First-principles data

We ran LDA on CoIrNbSi$_2$ (#119) (remark: doubtful: it includes the strain energy of another functional's geometry) and found that its heat of formation is -0.6 eV/atom.
When La4In4SeS (C2/m) is calculated with r²SCAN, the calculated band gap is 0.0 eV.